Formula	Space group	Case	Method	Remark	Result
Ba2MgInZn2Ga4	C222, #21	biaxial ε∥ = -1.5%, (001) plane	r²SCAN+rVV10+SOC	-	strain-induced change in total energy 3.579 meV/atom; average in-plane normal stress (+ tensile, − compressive) -1.686 GPa
Fe6AlGaSi4 (iron aluminum gallium silicide)	I4/mmm, #139	uniaxially strained by +3% along [001], zero transverse strain	r2SCAN	-	density of states N(E) averaged over approximately EF ± 0.4 eV 0.587 states/eV per atom; strain-induced change in total energy 11.49 meV/atom; uniaxial normal stress (compression negative) 11.16 GPa
SnHfTa2S8 (tin hafnium tantalum sulfide)	P2/m, #10	-	r²SCAN+D3(BJ)	-	E_form -1.2 eV atom⁻¹
intermetallic Rh5InAl4	P4/mmm, #123	-	r2SCAN	-	volume per atom 14 Å³/atom
Mg3Y3AgSi2 (magnesium yttrium silver silicide)	P-62m, #189	-	HSE06	doubtful: it includes the strain energy of another functional's geometry	E_form -0.6 eV atom⁻¹
intermetallic V2Pt3Zn	P4/mmm, #123	-	HSE06	without LO-TO splitting	highest Γ-point phonon frequency 313 cm⁻¹
BaNa2HfSe3S	Cm, #8	-	MACE-MPA-0 (machine-learned potential)	without LO-TO splitting	highest Γ-point phonon frequency 344 cm⁻¹
Mg2CdZn3Te6 (magnesium cadmium zinc telluride)	P3m1, #156	biaxial ε∥ = +0.8%, (0001) plane	r2SCAN	without LO-TO splitting	highest Γ-point phonon frequency 285 cm⁻¹